First-principles data

According to PET-OMat-S (machine-learned potential), calcium manganese antimonide (CaMn2Sb2) in P-3m1 has a lowest optical phonon frequency at Γ (imaginary shown as negative) of 47.87 1/cm.
According to MACE-MPA-0+D3(BJ) (machine-learned potential), lutetium bismuth aluminum oxide (LuBiAl2O6) in P4/mmm (at 10 GPa) has a lowest optical phonon frequency at Γ (imaginary shown as negative) of -256.9 1/cm.
According to PBE, Si3Ge13 in P3m1 has a lowest optical phonon frequency at Γ (imaginary shown as negative) of 33.85 1/cm.
According to PBEsol, CsRbO in F-43m has a lowest optical phonon frequency at Γ (imaginary shown as negative) of 100.1 1/cm and a ⟨ε_∞⟩ of 4.056.